Computed values

pyrochlore Sm₂Sn₂O₇, ion: O, by: vacancy, directions: 3; a learned potential (on structures that it relaxed and DFT didn't); O vacancy migration barrier for 3D diffusion (machine-learning potential): 0.77 eV
orthorhombic LuAlO₃, ion: O, by: vacancy, directions: 3; a learned potential (on structures that it relaxed and DFT didn't); O vacancy migration barrier for 3D diffusion (machine-learning potential): 0.80 eV